* orthorhombic Hf₆Zn₅Al (Immm): r2SCAN meta-GGA mean Bader basin volume (Hf) 17.0 Å³, mean Bader basin volume (Zn) 18.4 Å³, mean Bader basin volume (Al) 19.8 Å³
* orthorhombic Hf₃PdPt₂ZnIn₂ (Amm2): r2SCAN meta-GGA interband ε2 (0.5 eV) 11, interband ε2 (0.75 eV) 23, interband ε2 (1 eV) 27, interband ε2 (1.25 eV) 22, interband ε2 (1.5 eV) 19, interband ε2 (2 eV) 29
* monoclinic K₂In₂As₃ (P2₁/c): r²SCAN+rVV10 mean Bader basin volume (K) 22.8 Å³, mean Bader basin volume (In) 22.8 Å³, mean Bader basin volume (As) 37.0 Å³
* cubic Ca₆Sn₂NS (Fm3̄m): r²SCAN+rVV10 plasma frequency 2.66 eV, rms Fermi velocity 3.39 ×10⁵ m/s, resistivity times mean free path 28.8 ×10⁻¹⁶ Ω m²
* La2MnN3 (Immm): r2SCAN meta-GGA Neel temperature 299 K, mean field temperature 725 K, Curie Weiss temperature -754 K, magnon bandwidth 103 meV, fastest magnon speed 48 km/s, slowest magnon speed 2.5 km/s
* tetragonal Zr₂Ni₂Al (P4/mbm): r2SCAN meta-GGA reflectance (450 nm) 53 %, reflectance (550 nm) 56 %, reflectance (633 nm) 54 %, reflectance (650 nm) 55 %
* orthorhombic VMoAs₂ (Pmc2₁): r2SCAN meta-GGA mean Bader basin volume (V) 10.5 Å³, mean Bader basin volume (Mo) 14.9 Å³, mean Bader basin volume (As) 19.2 Å³
* Ca3PtAl3 (C2/m): r2SCAN meta-GGA width of hyperbolic range 0.00 eV, mean interband ε2 from 800 to 2500 nm 31
* tetragonal ZrSnTe (I4/mmm): r2SCAN meta-GGA states at the Fermi level 0.48 per eV per atom
* orthorhombic C₆H₅IO (P2₁2₁2₁): r²SCAN+rVV10 calculated least direct gap 3.81 eV, calculated band gap with spin-orbit coupling 3.67 eV
* rhombohedral Ce₂Ir₃Be (R3̄m): r2SCAN meta-GGA unscreened plasma energy of free electrons 2.62 eV, least unscreened plasma energy over polarisations 2.22 eV, lowest plasmon 14.63 eV, sunlight absorbed by an opaque piece 39 %, daylight through a 10 nm film 15 %, width of hyperbolic range 0.00 eV
* BaSrIr2 (Amm2): r2SCAN meta-GGA (remark: metallic, and in good metals electrons carry most of the heat) bulk over shear modulus 2.59, longitudinal sound speed 3.16 km/s, transverse sound speed 1.60 km/s, mean sound speed 1.79 km/s, Debye temperature 173 K, minimum lattice thermal conductivity 0.37 W/(m K)
* tetragonal Rb₃Sn₂I₅Cl₂ (I4/mmm): r²SCAN+rVV10 mean Bader charge (Rb) 0.88 e, mean Bader charge (Sn) 1.05 e, mean Bader charge (I) -0.64 e, mean Bader charge (Cl) -0.77 e
* tetragonal Ti₂CuSn (P4/mmm): r2SCAN meta-GGA states at the Fermi level 0.28 per eV per atom
* Hf2TiIr2In3 (Amm2): r2SCAN meta-GGA calculated band gap 0.0 eV
* orthorhombic BaGe₆ (Cmcm): r2SCAN meta-GGA mean Bader basin volume (Ba) 26.6 Å³, mean Bader basin volume (Ge) 22.5 Å³
* rhombohedral BiCrSe₂ (R3̄m): r²SCAN+rVV10 electrons per atom (filled shells, Bi 6s) 1.9, band centre from the Fermi level (filled shells, Bi 6s) -10.86 eV, electrons per atom (filled shells, Bi 6p) 2.8, band centre from the Fermi level (filled shells, Bi 6p) -2.83 eV, electrons per atom (filled shells, Cr 3d) 4.8, band centre from the Fermi level (filled shells, Cr 3d) -2.48 eV
* orthorhombic K₂LiAgTe₂ (Ibam): r²SCAN+rVV10 electron mass (along b) 0.23 m_e, electron mass (along c) 0.24 m_e, electron mass (along a) 0.25 m_e
* trigonal TaV₂Se₂S₄ (P3m1): r²SCAN+rVV10 sizes of spin moments (with spin-orbit coupling, Ta) 0.23 μB, sizes of spin moments (with spin-orbit coupling, V) 1.00 μB, net spin moment (with spin-orbit coupling) 0.52 μB per formula unit
* rhombohedral Ta₄C₃ (R3m): r2SCAN meta-GGA shear modulus 174 GPa, Young's modulus 438 GPa, Poisson ratio 0.26, density 14.7 g/cm³, hydrostatic bulk modulus 299 GPa, universal anisotropy index 0.12
* tetragonal TbNi₂P₂ (I4/mmm): r2SCAN meta-GGA elastic constant (C11) 287 GPa, elastic constant (C12) 73.5 GPa, elastic constant (C13) 111 GPa, elastic constant (C33) 255 GPa, elastic constant (C44) 116 GPa, elastic constant (C66) 68.0 GPa
* tetragonal Fe₂Co (I4/mmm): r2SCAN meta-GGA bulk modulus 196 GPa
* triclinic C₁₂H₂₆Cl₂N₆O₁₂Pd (P1̄): r²SCAN+rVV10 electron density of states mass 13 m_e, effective density of conduction states at 300 K 1.2e+21 per cm³, distance to the next conduction band 0.04 eV, hole mass 34 m_e, hole density of states mass 17 m_e, effective density of valence states at 300 K 1.8e+21 per cm³
* Rb2PbGeO4 (Pmmn): r²SCAN shifted to the HSE06 gap refractive index at long wavelengths 1.85, electronic permittivity 3.41, refractive index at 589 nm 1.90, birefringence at long wavelengths 0.051, birefringence at 589 nm 0.062, Abbe number 24
* monoclinic C₂H₄CdIN₅ (P2₁/c): r²SCAN+rVV10 shifted to the HSE06 gap refractive index at long wavelengths 1.79, electronic permittivity 3.22, refractive index at 589 nm 1.83, birefringence at long wavelengths 0.112, birefringence at 589 nm 0.120, Abbe number 32
* orthorhombic Ag₂InSnS₄ (Pmn2₁): r²SCAN+rVV10 plasma frequency 2.60 eV, rms Fermi velocity 5.81 ×10⁵ m/s, resistivity times mean free path 42.3 ×10⁻¹⁶ Ω m², lowest plasma frequency 0.62 eV, highest plasma frequency 4.39 eV, resistivity times mean free path along best axis 14.9 ×10⁻¹⁶ Ω m²
* monoclinic SrAgP₂O₇ (P2₁/c): r2SCAN meta-GGA nearest neighbours (P–O) 1.50 Å, nearest neighbours (Ag–O) 2.11 Å, nearest neighbours (Sr–O) 2.57 Å
* Sr5Ca2Sn3N2 (Cmmm): r2SCAN meta-GGA volume 28 Å³/atom
* orthorhombic RbNp₂Br₇ (Cmmm): r²SCAN+rVV10 shifted to the HSE06 gap onset of direct absorption at 1 per μm 3.48 eV, calculated onset above band gap 0.07 eV, onset of direct absorption at 10 per μm 4.51 eV, direct absorption at 589 nm 0.00 per μm, efficiency of an ideal solar cell 0.5 μm thick by direct absorption 1.3 %
* monoclinic Mg₈Rh₂Zn (C2/m): r2SCAN meta-GGA states at the Fermi level 0.28 per eV per atom
* LaAu3Sn (Cmcm): r2SCAN meta-GGA states at Fermi level with spin-orbit coupling 0.43 per eV per atom
* CaSc5Se6 (C2/m): r2SCAN meta-GGA states at the Fermi level 0.50 per eV per atom